{"formula": "Ni3RhGe4", "sg": "P21/m", "case": "(012) surface, no spin", "xc": "RPBE", "surface energy [J/m²]": 1.03}
{"formula": "CuBC4N4 (copper(I) tetracyanoborate)", "sg": "P-43m, No. 215", "case": "(221)-oriented surface", "xc": "r2SCAN", "remark": "perhaps lowered by a distortion", "surface energy [J/m²]": 0.36}
{"formula": "Ca5Ge3O11", "sg": "P-1, No. 2", "case": "(100)-oriented surface", "xc": "r2SCAN", "surface energy [J/m²]": 0.83}
{"formula": "FeGaMgO4", "sg": "Imma, No. 74", "case": "(013)-oriented surface", "xc": "r²SCAN+U", "surface energy [J/m²]": 1.55}
{"formula": "In9Ni4Tb11", "sg": "Cmmm, No. 65", "case": "(110)-oriented surface, no spin", "xc": "r2SCAN", "surface energy [J/m²]": 1.10}
{"formula": "C4O2Zr9", "sg": "C2/m, No. 12", "case": "(20-3)-oriented surface", "xc": "r2SCAN", "surface energy [J/m²]": 1.61}
{"formula": "O5Pb2Te", "sg": "C2/c, No. 15", "case": "(100)-oriented surface", "xc": "r2SCAN", "surface energy [J/m²]": 0.34}
{"formula": "V3Si2O8", "sg": "Cmce", "case": "(011) surface", "xc": "r2SCAN", "surface energy [J/m²]": 1.74}
{"formula": "Co2Ir", "sg": "Cm", "case": "(001) surface", "xc": "r2SCAN", "surface energy [J/m²]": 2.38}
{"formula": "Ga2HfTa3", "sg": "Fmm2, No. 42", "case": "(010)-oriented surface", "xc": "r2SCAN", "surface energy [J/m²]": 2.92}
{"formula": "telluropalladinite (Pd9Te4)", "case": "(001)-oriented surface", "xc": "r2SCAN", "surface energy [J/m²]": 0.76}
{"formula": "Cu2NiO4", "sg": "C2/c, No. 15", "case": "(010)-oriented surface", "xc": "r2SCAN", "remark": "may be polar", "surface energy [J/m²]": 0.89}
{"formula": "BaTi2O5 (BT2)", "sg": "C2, No. 5", "case": "(001)-oriented surface", "xc": "r2SCAN", "surface energy [J/m²]": 0.81}
{"formula": "Ge11N16Si", "sg": "Pm, No. 6", "case": "(20-1)-oriented surface", "xc": "r2SCAN", "surface energy [J/m²]": 1.67}
{"formula": "Cu3TbTe3", "sg": "R-3, No. 148", "case": "(11-23)-oriented surface", "xc": "r2SCAN", "surface energy [J/m²]": 0.25}
{"formula": "NaGaCl4 (sodium tetrachlorogallate)", "sg": "P212121, No. 19", "case": "(001)-oriented surface", "xc": "r²SCAN+rVV10", "surface energy [J/m²]": 0.13}
{"formula": "Ho2Nb3Si4", "sg": "P21/c", "case": "(001) surface", "xc": "r2SCAN", "surface energy [J/m²]": 2.18}
{"formula": "Ca3Ni4Ga4", "sg": "I-43m", "case": "(110) surface, no spin", "xc": "r2SCAN", "surface energy [J/m²]": 1.33}
{"formula": "Ba4Pd", "sg": "P2/m, No. 10", "case": "(102)-oriented surface", "xc": "r2SCAN", "surface energy [J/m²]": 0.29}
{"formula": "InPd2Ti", "sg": "Fm-3m, No. 225", "case": "(211)-oriented surface", "xc": "r2SCAN", "surface energy [J/m²]": 1.59}
{"formula": "LuRu", "sg": "Pm-3m, No. 221", "case": "(221)-oriented surface", "xc": "r2SCAN", "surface energy [J/m²]": 2.00}
{"formula": "LiSbZr", "sg": "P4/nmm, No. 129", "case": "(112)-oriented surface", "xc": "r2SCAN", "surface energy [J/m²]": 0.89}
{"formula": "MgSe5Zn4", "sg": "P3m1, No. 156", "case": "(11-20)-oriented surface", "xc": "r2SCAN", "surface energy [J/m²]": 0.38}
{"formula": "thortveitite-type In2Ge2O7", "sg": "C2/m", "case": "(20-1) surface", "xc": "r2SCAN", "surface energy [J/m²]": 1.11}
{"formula": "Ir3Li", "sg": "Imm2, No. 44", "case": "(001)-oriented surface", "xc": "r2SCAN", "surface energy [J/m²]": 2.34}
{"formula": "As3Sr2Zn2", "sg": "C2/m, No. 12", "case": "(100)-oriented surface", "xc": "r2SCAN", "surface energy [J/m²]": 0.72}
{"formula": "AlS6Y3", "sg": "Cmc21, No. 36", "case": "(021)-oriented surface", "xc": "r²SCAN+rVV10", "surface energy [J/m²]": 0.80}
{"formula": "B2 RhY", "sg": "Pm-3m, No. 221", "case": "(111)-oriented surface", "xc": "r2SCAN", "surface energy [J/m²]": 1.52}
{"formula": "Nb4SiC2", "sg": "Cmcm", "case": "(023) surface", "xc": "r2SCAN", "surface energy [J/m²]": 2.42}
{"formula": "PdSnZr", "sg": "F-43m, No. 216", "case": "(311)-oriented surface", "xc": "r2SCAN", "remark": "may be polar", "surface energy [J/m²]": 1.89}
{"formula": "NbTe4 (niobium tetratelluride)", "sg": "P4/mcc, No. 124", "case": "(110)-oriented surface", "xc": "r²SCAN+rVV10", "surface energy [J/m²]": 0.32}
{"formula": "Al3InN4", "sg": "Cm, No. 8", "case": "(31-3)-oriented surface", "xc": "r2SCAN", "surface energy [J/m²]": 1.99}